Simulation summary

| formula | space group | system | functional | net spin on all the Ir atoms [electrons] | net spin on all the O atoms [electrons] | net spin on all the Si atoms [electrons] |
|---|---|---|---|---|---|---|
| alpha-quartz SiO2 | P3221 | interstitial Ir, charge +1, spin 1, about C2 symmetry | DD-PBE0 on HSE06 geometries | 1.73 | 0.27 | 0.00 |